PBEsol run on hexagonal NbRh2 [P63/mmc] finished: lowest optical phonon at the zone centre (negative if imaginary) = 32.59 cm⁻¹, resistivity from phonons at 300 K (in the basal plane) = 88.62 μΩ cm, resistivity from phonons at 300 K (along c) = 43.78 μΩ cm, electron-phonon coupling constant λ = 0.960, electrons' mean free path at 300 K = 2.151 nm
r2SCAN run on Sr3As2 [P-3m1] (remark: doubtful: it relaxed to a cell whose proportions differ from the given one's by over 8%) finished: elastic Debye temperature = 175.4 K
vdW-DF-C09 run on α-AgGaO2 [R-3m], -3% biaxial strain in the (0001) plane finished: energy relative to the unstrained cell = 22.14 meV/atom, mean in-plane stress, positive in tension = -10.37 GPa
PBEsol run on CsYS2 [R-3m] finished: energy of formation = -1.9 eV per atom
r2SCAN+SOC run on trigonal VTaP2 [P-3m1], on the lattice of VWP2 (remark: doubtful) finished: mean Fermi velocity = 2.669 10⁵ m/s
HSE06 run on triclinic CuSnF6 [P-1], -4.5% uniaxial strain along [010], other dimensions held finished: calculated band gap = 4.3 eV
PBEsol run on tetragonal Ag2CdS4 [I41/a] finished: elastic constant C44 = 19.16 GPa, Poisson's ratio (Hill average) = 0.371, longitudinal speed of sound in a polycrystal = 4.087 km/s, transverse speed of sound in a polycrystal = 1.849 km/s, elastic Debye temperature = 230.9 K
HSE06 run on rhombohedral Ce6IrO12 [R-3] finished: largest spin moment on one atom = 0.481 μB